| crystal | symmetry | system | functional | remark | result | measured |
|---|---|---|---|---|---|---|
| Ti2N | P63/mmc | - | TM | - | N(E) within ~0.2 eV of E_F 1.084 states/eV per atom | - |
| PtTa | Cmcm, no. 63 | - | LDA | - | lowest zone-center optical phonon frequency (negative if imaginary) 88.66 cm^-1 | - |
| SnInAgTi | Pmmm, no. 47 | - | GGA-PBEsol | - | electron-phonon resistivity at 300 K 19 μΩ·cm | - |
| TiBaAs2O8 | P-3m1, no. 164 | - | PET-OMAD-S (machine-learned potential) | - | modulus of rigidity (Hill average) 27.87 GPa; polycrystalline Young's modulus (Hill) 73.32 GPa; c11 143.2 GPa; c12 98.17 GPa; c13 25.66 GPa; c33 76.68 GPa | - |
| Al5In2As4Sb3 | R3m, no. 160 | using the Ga2Al5As4Sb3 cell parameters | r²SCAN | without LO-TO splitting | ω_max(Γ) 398 cm^-1 | - |
| Sr8N4Se | F-43m, no. 216 | - | r2SCAN+D3(BJ)-ATM | doubtful | effective mass of electrons 1.19 m_0 | - |
| SrRuP | P4/nmm | - | PET-OMat-S (machine-learned potential) | - | V/N 25 A^3/atom | - |
| ZrTaAlC | P63mc | - | r²SCAN | - | electron-phonon resistivity at 300 K 18 μΩ·cm | - |
| Nb2W3Ta2 | R-3m, no. 166 | - | PET-MAD-S 1.6 (machine-learned potential) | without LO-TO splitting | ω_max(Γ) 194 cm^-1 | - |
| Sc2Se3 | Immm, no. 71 | +1% [010] uniaxial strain | revM06 | - | computed smallest valence-to-conduction band gap at the same k-point 3.846 eV | unstrained Sc2Se3 (Fddd): band gap 2.13 eV |
| Zn4MgO5 | R-3m, no. 166 | - | GGA-PBEsol | doubtful | hole effective mass (harmonic mean over directions) 1.072 m_0 | - |
| ZrBi2SrO6 | R3, no. 146 | - | r²SCAN | - | V/N 16 A^3/atom | - |
| Al2CuNiRu | I4mm, no. 107 | +1.2% [110] uniaxial strain | r²SCAN | - | V/N 12 A^3/atom | - |
| AlIn3Se6 | R3, no. 146 | (0001)-plane biaxial strain: +0.75% | GGA-PBEsol | - | computed E_gap 0.0 eV | - |
| YCuP2 | I-4m2 | - | LDA | - | N(E) within ~0.2 eV of E_F 0.256 states/eV per atom; Fermi velocity averaged over the Fermi surface 4.796 10⁵ m/s | - |
| Hg4ZnS2Te3 | R3m | - | GGA-PBEsol | - | enthalpy of formation -0.2 eV atom⁻¹ | - |
| Cu6MoTi | P4/mmm, no. 123 | - | HSE | - | computed E_gap 0.0 eV | - |
| TiO2 | C2/m, no. 12 | - | r²SCAN | - | average distance between Ti and its 6 nearest neighbours 1.957 Å | - |
| InAl2P2As | I-4m2 | - | PET-OMAD-S (machine-learned potential) | - | K_0 71 GPa | - |
| Ti2TaC2N | P3m1, no. 156 | - | SCAN | - | enthalpy of formation -1.2 eV atom⁻¹ | - |
| PdBaAs | P-6m2, no. 187 | - | rSCAN | - | N(E) within ~0.2 eV of E_F 0.558 states/eV per atom; Fermi velocity averaged over the Fermi surface 4.953 10⁵ m/s | - |
| AuSeCl | P-1, no. 2 | - | r2SCAN+D3(BJ) | - | V/N 26 A^3/atom | - |
| Hg4SnPb3S4 | P3m1 | - | r²SCAN | - | effective mass of electrons 0.24 m_0 | - |
| Mo3TaSe7Te | P3m1, no. 156 | P = 4.5 GPa | BEEF-vdW | - | computed E_gap 0.0 eV | - |